According to the study of a defect (r2SCAN, against HSE06's band edges), Be substituting for Si in Ba1 O3 Si1 (P2₁2₁2₁) has a defect's formation energy in mid-gap, under the growth that favours it of 1.55 eV.

According to the study of a defect (r2SCAN, against HSE06's band edges), As substituting for Te in zincblende ZnTe has a defect's formation energy in mid-gap, under the growth that favours it of -0.05 eV.

According to the study of a defect (r2SCAN+rVV10, against HSE06's band edges), an interstitial Se atom in ordered InSb₀.₁₂₅As₀.₈₇₅ (F4̄3m) has a defect's formation energy in mid-gap, under the growth that favours it of 2.36 eV and an interstitial's formation energy in mid-gap, from its element of 1.46 eV.